Computed values

When Ga substituting for Ge in Hf3Ge (P1) (1 in 8) is calculated with PBEsol, the density of states within about 0.4 eV of the Fermi level is 0.888 states/eV per atom.
When Ti2NbFe (Cmmm) is calculated with AM05, the density of states within about 0.4 eV of the Fermi level is 0.889 states/eV per atom.
When Sn2GeZnO4 (Pm) is calculated with SCAN+rVV10, the hole mass (harmonic mean over directions) is 0.505 m_e.
We ran SOGGA on a (10-10) film of Rb2LiCrI6 (about 14 Å thick (on the ordered crystal's own axes), with Cl for the outermost I) and found that its net magnetic moment is 0.30 μB/atom.
We ran r2SCAN on a (010) film of ScBiS2 (about 7 Å thick ({11-20} on the underlying hexagonal axes), with La for the outermost Sc) (remark: doubtful: the cells may differ in a second way, such as a distortion that only some of them made, so their differences needn't come from the stated change) and found that its ionization energy is 2.92 eV.
When the (001) facet of Au5In2 (C2/c) (15.0 Å film) is calculated with HISS (remark: doubtful: it includes the strain energy of another functional's geometry), the surface energy is 0.96 J/m2.
We ran PBEsol on a Nb atom occupying a Zr lattice site in ZrMoAl6 (P4/mmm) (1 in 4) and found that its density of states within about 0.4 eV of the Fermi level is 0.390 states/eV per atom.
We ran PBEsol on the (010) facet of AgIn2Te3I (Cm) (8.9 Å film) and found that its electron affinity is 4.26 eV.
When the (010) facet of YSbS3 (P21/m) (6.1 Å film) is calculated with HSE06, the ionization energy is 5.99 eV.
When the (110) facet of Ra2LaOsO6 (Fm-3m) (9.1 Å film) is calculated with HSE06 (remark: not the ground state; doubtful), the electron affinity is 3.49 eV.
We ran N12 on Ru4Al3B2 (P4/mmm) and found that its density of states within about 0.4 eV of the Fermi level is 0.290 states/eV per atom.
We ran r2SCAN on a Tl atom occupying an Al lattice site in Mo3Al2C (P4132) (1 in 8) and found that its substitution energy is 2.10 eV.